| Crystal | Symmetry | Method | Result |
|---|---|---|---|
| rhombohedral BiCd2PaO6 | R3 | r2SCAN shifted to the HSE06 gap | refractive index extrapolated to infinite wavelength 2.16; clamped-ion dielectric permittivity ε(∞) 4.69; n(589 nm) 2.23; long-wavelength refractive-index anisotropy 0.025; birefringence Δn at 589 nm 0.024; Abbe number V_d 23 |
| Na2Al2Te3S | C2 | r2SCAN + SOC | valence-band spin splitting Δ_v 59 meV; linear-in-k valence-band spin-splitting parameter 0.37 eV Å; spin splitting of the conduction band 0.00 meV; spin-splitting strength α in the conduction band 0.11 eV Å |
| orthorhombic MoPt | Pmma | r²SCAN | color coordinate L* 81; colour parameter a* 1; CIELAB b* -3; CIELAB chroma 3 |
| tetragonal CaLa4Y | P4/mmm | r²SCAN | formation energy per atom 0.0 eV/atom |
| monoclinic Mg2CrTaN4 | P2/m | r²SCAN | CBM effective mass 0.50 m₀ |
| Ti2PdAu2 | Cmcm | r²SCAN | N(E_F) with SOC 0.57 per eV per atom |
| triclinic C11H13NO4 | P-1 | r2SCAN+rVV10 | Bader volume averaged over C sites 8.7 Å^3; Bader volume averaged over H sites 5.9 Å^3; Bader volume averaged over O sites 15.6 Å^3; Bader volume averaged over N sites 13.0 Å^3 |
| tetragonal YPdSi3 | I4mm | r²SCAN | imaginary part of the interband dielectric function at 3 eV 19; imaginary part of the interband dielectric function at 5 eV 7.2 |
| hexagonal Sc6CoGa2 | P-62m | r²SCAN | Sc 3d partial density of states at the Fermi level per eV per Sc atom 0.60; Co 3d partial density of states at the Fermi level per eV per Co atom 0.19; Ga 4s partial density of states at the Fermi level per eV per Ga atom 0.016; Ga 4p partial density of states at the Fermi level per eV per Ga atom 0.26 |
| orthorhombic Ba3Au2Zn3 | Cmcm | r²SCAN | nearest-neighbour Zn–Zn distance 2.60 Å; d_NN(Au–Zn) 2.69 Å; d_NN(Ba–Zn) 3.35 Å; d_NN(Ba–Au) 3.40 Å |
| Sb2O3 | P212121 | r²SCAN | Bader volume averaged over Sb sites 20.9 Å^3; Bader volume averaged over O sites 15.0 Å^3 |
| orthorhombic Eu3Mn2CmO8 | Amm2 | r2SCAN+U | Eu 5d partial density of states at the Fermi level per eV per Eu atom 0.019; Eu 4f partial density of states at the Fermi level per eV per Eu atom 3.87; Mn 3d partial density of states at the Fermi level per eV per Mn atom 0.097; Cm 6d partial density of states at the Fermi level per eV per Cm atom 0.012; Cm 5f partial density of states at the Fermi level per eV per Cm atom 0.013; O 2p partial density of states at the Fermi level per eV per O atom 0.061 |